DFT (r2SCAN) predicts that CaCuNi₂ in No. 160 has a magnitude of the Cu quadrupole coupling constant of 29.6 MHz and a highest ν_NQR(Cu) of 14.8 MHz.
DFT (r2SCAN) gives AlFeS₇Y₃ in No. 173 an incompressibility of 66 GPa.
DFT (r2SCAN) predicts that BCT-zinc(II) oxide has a first-neighbor distance r(Zn–O) of 1.94 Å.
DFT (r2SCAN) gives AgS₄Sc₆ in No. 63 a N(EF) of 0.54 per eV per atom.
DFT (r2SCAN) predicts that CoGaGe in No. 62 has an optical absorption per unit volume of a small spherical particle in water between 400 and 700 nm of 14 μm²/μm³ and an optical absorption per unit volume of a small spherical particle in water between 700 and 1350 nm of 6.3 μm²/μm³.
r2SCAN+U gives KMgMoF6 in Imma a zz component of the K electric-field-gradient tensor in its principal axis system of -1.46 ×10²¹ V/m², an electric field gradient asymmetry η at the potassium nucleus of 0.78, a magnitude of the K quadrupole coupling constant of 2.13 MHz, a highest ν_NQR(K) of 1.17 MHz, a zz component of the Mg electric-field-gradient tensor in its principal axis system of -1.97 ×10²¹ V/m² and an electric field gradient asymmetry η at the magnesium nucleus of 0.11.
DFT (r2SCAN) predicts that NiRh3Zn4 in P4/mmm has an intraband plasma frequency of 5.69 eV, an RMS Fermi velocity of 6.16 ×10⁵ m/s, a bulk resistivity × electron mean free path of 9.90 ×10⁻¹⁶ Ω m², an ωp,min of 4.60 eV, a maximum Drude plasma frequency of 6.17 eV and a best-axis ρλ of 8.29 ×10⁻¹⁶ Ω m².
DFT (r2SCAN) gives Cu5As in P-62m a zz component of the As electric-field-gradient tensor in its principal axis system of -4.74 ×10²¹ V/m², an electric field gradient asymmetry η at the arsenic nucleus of 0.00, a magnitude of the As quadrupole coupling constant of 35.6 MHz and a highest ν_NQR(As) of 17.8 MHz.
DFT (r2SCAN) gives MnNNi₂Pt in No. 123 a net magnetic moment μ of 0.1 μ_B/atom.
DFT (r2SCAN) gives In₄LaRh in No. 63 a 5d orbital population per La atom (occupied states) of 2.2, a normalized first moment of the occupied La 5d projected density of states about EF of -2.18 eV, a 4f orbital population per La atom (occupied states) of 0.1, a normalized first moment of the occupied La 4f projected density of states about EF of -1.34 eV, a 4d orbital population per Rh atom (occupied states) of 8.5 and a normalized first moment of the occupied Rh 4d projected density of states about EF of -2.29 eV.
DFT (r2SCAN) gives CaIrO₆Sr₂ in No. 87 a mh (∥ ab) of 3.2 m0.
DFT (r2SCAN) predicts that Ba2Ag4InGe3 in P-4m2 has a 5d-projected local density of states at the Fermi level per eV per barium atom of 0.51, a 4d-projected local density of states at the Fermi level per eV per silver atom of 0.095, a 5s-projected local density of states at the Fermi level per eV per indium atom of 0.084, a 5p-projected local density of states at the Fermi level per eV per indium atom of 0.56, a 4s-projected local density of states at the Fermi level per eV per germanium atom of 0.033 and a 4p-projected local density of states at the Fermi level per eV per germanium atom of 0.71.
r2SCAN+rVV10 gives Cu₂PuS₃ in No. 11 a mean Cu Bader volume of 13.0 Å³, a mean Pu Bader volume of 18.5 Å³ and a mean S Bader volume of 23.5 Å³.
r2SCAN+rVV10 gives BaBi₂In₂Sn in No. 26 a mean Ba Bader volume of 29.6 Å³, a mean In Bader volume of 31.2 Å³, a mean Sn Bader volume of 33.6 Å³ and a mean Bi Bader volume of 37.8 Å³.
DFT (r2SCAN) gives BS₆Y₃ in No. 36 a rate of change of the band gap with pressure of -18.4 meV/GPa, a computed hydrostatic deformation potential of the gap (dE_g/dlnV) of 1.29 eV, a computed change in the smallest direct energy gap per unit volumetric strain of 1.32 eV and a bulk modulus of 70.2 GPa.
DFT (r2SCAN) predicts that Hf₂Zr in No. 63 has a computed electronic band gap Eg with SOC included of 0.00 eV.
r2SCAN+U predicts that Magnéli phase O₁₁V₆ has an onset of opposite-spin states below the top of the valence band of 1.86 eV and a spin splitting between the conduction band edges of 0.81 eV.
r2SCAN shifted to the HSE06 gap + spin-orbit coupling gives AlBi₂Cs₂K in No. 72 a long-wavelength index of refraction of 2.97, a high-frequency dielectric constant of 8.82, a real part of the complex refractive index at 589 nm of 3.31, a birefringence in the long-wavelength limit of 0.273, a Δn(589 nm) of 0.614 and a threshold energy for direct absorption of 1 per micrometer of 0.88 eV.
r2SCAN+U predicts that RbSrPu2I8 in P2/m has a computed electronic band gap Eg with SOC included of 0.00 eV.
DFT (r2SCAN) predicts that MgGa4Al in P6/mmm has a CIE L* of 96, an a* value of -1, a yellowness (b*) of 3 and a C* of 3.
DFT (r2SCAN) gives AlGa₂Pt in No. 63 a N(EF) of 0.26 per eV per atom.
r2SCAN+rVV10 predicts that GeLa₂Te in No. 166 has a reflectivity (450 nm) of 36 %, a reflectivity (550 nm) of 33 %, a reflectivity (633 nm) of 30 % and a reflectivity (650 nm) of 31 %.
DFT (r2SCAN) predicts that CoLa₃Si₃ in No. 12 has a 5d orbital population per La atom (occupied states) of 2.3, a normalized first moment of the occupied La 5d projected density of states about EF of -2.02 eV, a 4f orbital population per La atom (occupied states) of 0.1, a normalized first moment of the occupied La 4f projected density of states about EF of -1.55 eV, a 3d orbital population per Co atom (occupied states) of 7.8 and a normalized first moment of the occupied Co 3d projected density of states about EF of -2.06 eV.
DFT (r2SCAN) gives Al₆Cu₂Pt in No. 71 an ε2 at 3 eV excluding the intraband (Drude) term of 18 and an ε2 at 5 eV excluding the intraband (Drude) term of 5.4.
DFT (r2SCAN) gives LiCePO in P4/nmm an energy above the convex hull of 38 meV/atom, a cohesive energy of 5.08 eV per atom and a volumetric mass density of 4.99 g/cm³.
DFT (r2SCAN) predicts that Ni₄Zn₅ in No. 139 has a formation enthalpy of -0.2 eV per atom.
DFT (r2SCAN) predicts that Zr4C2BiAs in P-6m2 has a 4d-projected local density of states at the Fermi level per eV per zirconium atom of 0.63, a 2p-projected local density of states at the Fermi level per eV per carbon atom of 0.10, a 6s-projected local density of states at the Fermi level per eV per bismuth atom of 0.049, a 6p-projected local density of states at the Fermi level per eV per bismuth atom of 0.59, a 4s-projected local density of states at the Fermi level per eV per arsenic atom of 0.009 and a 4p-projected local density of states at the Fermi level per eV per arsenic atom of 0.31.
r2SCAN+rVV10 gives Al₂MgSe₂Te₂ in No. 5 a me* (3° from [100]) of 0.27 m0, an electron effective mass along b of 0.40 m0 and an electron effective mass at 3° from the normal to the ab plane of 0.46 m0.
DFT (r2SCAN) predicts that Y2NiGa12 in P4/nbm has a formation enthalpy of -0.4 eV per atom.
DFT (r2SCAN) predicts that C₂Mn₄SiZn in No. 187 has a zz component of the Zn electric-field-gradient tensor in its principal axis system of -6.21 ×10²¹ V/m², an electric field gradient asymmetry η at the zinc nucleus of 0.00, a magnitude of the Zn quadrupole coupling constant of 18.3 MHz, a highest ν_NQR(Zn) of 5.49 MHz, a zz component of the Si electric-field-gradient tensor in its principal axis system of -6.62 ×10²¹ V/m² and an electric field gradient asymmetry η at the silicon nucleus of 0.00.
DFT (r2SCAN) gives O₁₂TiTl₂W₃ in No. 5 a splitting of the top two valence bands of 0.02 eV.
DFT (r2SCAN) gives Bi₂O₇Pd₂ in No. 227 a 6s orbital population per Bi atom (occupied states) of 1.8, a mean energy of the filled bismuth 6s states measured from the valence band edge of -8.55 eV, a 6p orbital population per Bi atom (occupied states) of 1.2, a mean energy of the filled bismuth 6p states measured from the valence band edge of -4.31 eV, a 4d orbital population per Pd atom (occupied states) of 7.9 and a mean energy of the filled palladium 4d states measured from the valence band edge of -4.21 eV.